Computed values

crystal & case & method & remark & result \\
\hline
cyclo-C(CH$_{2}$CH$_{3}$)(O)CHCHCHCHCH adsorbed on Ru(0001) & - & RPBE//rev-vdW-DF2 & the same calculation in rev-vdW-DF2 missed its lab check & formation energy (against CH4(g), H2O(g) and H2(g)) 8.97 eV \\
4H-silicon carbide & (N$_\text{C}$–As$_\text{Si}$) defect complex, polytype: 4H, defect charge: +1, total spin: 1/2, C site: hexagonal, Si site: quasi-cubic, approx. defect point group: Cs & DD-PBE0 on HSE06 geometries & - & net spin on all the As atoms 0.37 electrons; net spin on all the C atoms 0.24 electrons; net spin on all the N atoms 0.24 electrons; net spin on all the Si atoms 0.15 electrons \\
HfCp2Me2 adsorbed on amorphous HfO2 with 6.7 OH per nm² & coverage 0.84 per nm², intact & HSE06-D3//r2SCAN+rVV10 & not checked against measurements; one small patch, and a learned potential made the glass & adsorption energy (negative if bound) -1.51 eV \\
P42/nmc-phase Hf$_{0.5}$Zr$_{0.5}$O$_{2}$ whose cation sites are 6.25% Al and whose O sites are 1.56% vacant, the vacancies compensating the dopant & lattice-matched to the polar phase's (001) plane under -1% biaxial strain, own minimum-energy orientation, cation disorder from a single Hf$_{15}$Zr$_{15}$Al$_{2}$O$_{63}$ SQS & PBEsol & not checked against measurements & mean optical permittivity 5.23 \\
(100)-oriented germanium (2x1 reconstruction, each dimer atom passivated by one hydrogen atom) & ordered monolayer of the alkyne C12H5F17 (Ge-H* + R-C≡CH → Ge-CH=CHR*, R = 1H,1H,2H,2H-perfluorodecyl), 3.13 molecules/nm², 2 per cell & r2SCAN+rVV10 on rev-vdW-DF2 geometries & not checked against measurements & reaction energy per molecule (from the uncoated surface and the gas, negative if favourable) -2.80 eV \\
Mo(CO)(NO)* fragmentation step giving Mo(CO)* + NO* on an Mo(110) slab & - & rev-vdW-DF2 & the saddle has no imaginary mode on a rigid slab; an earlier saddle may be higher & Mo-O distance in the transition state (breaking bond) 3.45 Å; net Bader charge on the adsorbate in the transition state -2.25 e; zero-point correction to the forward barrier -0.01 eV \\
gas-phase reaction vtms → Si(CH3)3 + CH2CH & vtms: vinyltrimethylsilane, SiC5H12 & rev-vdW-DF2//PBE0-D3(BJ) & not checked against measurements & reaction enthalpy at 298 K 395.8 kJ/mol \\
Si substituting for Ti at the coincidence interface of C54 TiSi2(001) with Ru(0001) & substituting on the most open Ti site, one antisite atom per 0.79 nm², matched at 1:3 surface cells, rotated by 29.9°, Ru strained by 2% and 1.4%, with a the shortest axis and c the longest & r2SCAN & not checked against measurements; an idealized interface, with no sites tried inside the Ru & segregation energy from a substitutional site in bulk TiSi2 (negative if bound) -0.61 eV \\